Computed values

Task: estimate the revTPSS result for cubic CoSe2 (space group Pa-3).
Answer: ρ$_{calc}$ 7.44 g/cm3 and density of states at the Fermi level 0.30 per eV per atom
When it is measured, the density is 7.1618 g/cm³ (300 K).

Task: estimate the r2SCAN+U result for K2Co3(P2O7)2·2H2O (space group P21/c).
Answer: ρ$_{calc}$ 3.15 g/cm3 and energy relative to competing phases -7 meV/atom

Task: estimate the r2SCAN+rVV10 result for Cu$_3$SF (space group P1, triclinic).
Answer: ρ$_{calc}$ 6.00 g/cm3, energy relative to competing phases 63 meV/atom, cohesive energy (E$_{coh}$) 3.90 eV per atom and density of states at the Fermi level 0.12 per eV per atom

Task: estimate the r2SCAN result for SnCa$_2$PF$_3$ (space group P$\bar{3}$m1, trigonal).
Answer: ρ$_{calc}$ 3.85 g/cm3, energy relative to competing phases 12 meV/atom, cohesive energy (E$_{coh}$) 4.85 eV per atom and density of states at the Fermi level 0.03 per eV per atom

Q: What does r2SCAN+rVV10 give for the tin arsenide Sn$_3$As$_2$ (space group R$\bar{3}$m, rhombohedral) (treated as non-magnetic)?
A: The ρ$_{calc}$ is 6.49 g/cm3, the cohesive energy (E$_{coh}$) is 3.32 eV per atom and the density of states at the Fermi level is 0.287 per eV per atom.

Q: What does r2SCAN give for Zr2IrSn (space group P-1)?
A: The ρ$_{calc}$ is 9.94 g/cm3, the energy relative to competing phases is 10 meV/atom, the cohesive energy (E$_{coh}$) is 6.24 eV per atom and the density of states at the Fermi level is 0.52 per eV per atom.

Q: What does r2SCAN+U+rVV10 give for the rubidium manganese iodide Rb$_7$Mn$_2$I$_{11}$ (space group C2/c, monoclinic)?
A: The ρ$_{calc}$ is 3.77 g/cm3 and the energy relative to competing phases is 31 meV/atom.

Q: What does r2SCAN give for the vanadium tungsten germanide V$_8$WGe (space group Amm2, orthorhombic)?
A: The ρ$_{calc}$ is 8.06 g/cm3, the cohesive energy (E$_{coh}$) is 5.05 eV per atom and the density of states at the Fermi level is 1.099 per eV per atom.

Q: What does r2SCAN+rVV10 give for SiB$_2$O$_5$ (space group C222$_1$, orthorhombic) (treated as non-magnetic)?
A: The ρ$_{calc}$ is 2.35 g/cm3 and the cohesive energy (E$_{coh}$) is 6.67 eV per atom.

Q: What does r2SCAN+rVV10 give for Sc2S3 (space group R-3m)?
A: The ρ$_{calc}$ is 2.90 g/cm3 and the cohesive energy (E$_{coh}$) is 5.67 eV per atom.
In experiments on Sc2S3 (Fddd), the density is 2.91 g/cm³ and the cohesive energy is 5.71 eV per atom (heats of formation).

Q: What does r2SCAN give for MgRu5 (space group P63/mcm)?
A: The ρ$_{calc}$ is 10.51 g/cm3, the energy relative to competing phases is 249 meV/atom, the cohesive energy (E$_{coh}$) is 5.32 eV per atom and the density of states at the Fermi level is 1.02 per eV per atom.

Task: estimate the r2SCAN result for Y$_3$MgSn$_2$ intermetallic (space group P4$_2$/mmc, tetragonal).
Answer: ρ$_{calc}$ 5.28 g/cm3, energy relative to competing phases 39 meV/atom, cohesive energy (E$_{coh}$) 4.14 eV per atom and density of states at the Fermi level 0.63 per eV per atom